- Na2MnCl4 in Pbam, (010) surface, 12.0 Å film: PBE mean NN distance 2.584 Å, film thickness (nucleus to nucleus) 10.65 Å, minimum nearest-neighbour distance 2.434 Å
- TiRh in P-6m2, (11-20) surface, 5.7 Å film: WC DOS within ~0.2 eV of E_F 1.048 states/eV per atom
- 2H-stannic sulfide in P-3m1: PBE+D3(BJ) atomic volume 23 A^3/atom
- SnSi4C5 in R3m, neutral vacant C site (site 4 of 5), supercell of 30 atoms: PBE calculated largest spacing between adjacent energy levels near the Fermi level 1.261 eV, calculated energy gap between occupied and unoccupied states 0.000 eV
- In3Al3As2PBi3 in Cm: PBE atomic volume 31 A^3/atom
- InAlPSb in P3m1, (11-20) surface, 6.4 Å film: PBE surface energy σ 0.3 J/m^2
- WSeTe in P-6m2, neutral W-on-Se antisite, 24-atom cell: r2SCAN+rVV10 calculated largest spacing between adjacent energy levels near the Fermi level 0.443 eV, calculated energy gap between occupied and unoccupied states 0.000 eV
- Nb2MoN3 in Cmcm, neutral C interstitial, supercell of 36 atoms: r2SCAN+SOC DOS within ~0.4 eV of E_F 0.289 states/eV per atom
- CaZn3F8 in Pm-3m: PBEsol atomic volume 11 A^3/atom
- Zr2Sn3Se10 in C2/m: PBE+D3(BJ) DOS within ~0.4 eV of E_F 0.233 states/eV per atom
- indium gallium zinc oxide (InGaZnO4) in R3m, neutral vacant Zn site, supercell of 28 atoms: r²SCAN net μ_spin per cell 2 Bohr magnetons, largest on-site spin moment 0.447 Bohr magnetons
- halite (common salt): LAK bulk modulus B 33 GPa; vs expt.: bulk modulus 24.1 GPa
- MgZnCl4, Cu replacing Zn in a sheet, Cu doping level: 25%: PBE electron affinity χ 6.6 eV
- Mg3Zn2CdTe6 in P31m, (10-10) surface, 20.1 Å film: PBEsol surface energy σ 0.3 J/m^2
- HfZrCrN3 in P3m1, neutral Cr antisite on the Zr site, 24-site supercell, all Δμ = 0 relative to the elemental phases: PBE formation enthalpy 2.8 eV
- SrSnSe2(11-20) slab in R-3m, d_slab = 8.8 Å: HSE06@PBE calculated minimum direct energy gap 2.118 eV